Computed values

With harmonic transition-state theory on r2SCAN+rVV10//rev-vdW-DF2, we obtain for the reaction Ru(chd)* + O* → Ru(cyclo[CH2CHCHCHCHCH])* + OH* on Ru(10-11) (chd: 1,3-cyclohexadiene) (remark: the same calculation in rev-vdW-DF2 missed its lab check on barriers) a log10 of the forward rate constant in s⁻¹ (200 °C, per site at unit coverages) of 0.5, a log10 of the forward rate constant in s⁻¹ (300 °C, per site at unit coverages) of 2.8, a log10 of the forward rate constant in s⁻¹ (400 °C, per site at unit coverages) of 4.4 and a log10 of the backward rate constant in s⁻¹ (300 °C, per site at unit coverages) of 0.8.
Calculations on the reaction BHN(CH3)2* → BN(CH3)2* + H* on Mo(321) with harmonic transition-state theory on RPBE//rev-vdW-DF2 yield a log10 of the forward rate constant in s⁻¹ (200 °C) of 11.8, a log10 of the forward rate constant in s⁻¹ (300 °C) of 12.1, a log10 of the forward rate constant in s⁻¹ (400 °C) of 12.2 and a log10 of the backward rate constant in s⁻¹ (300 °C, per site at unit coverages) of 7.7.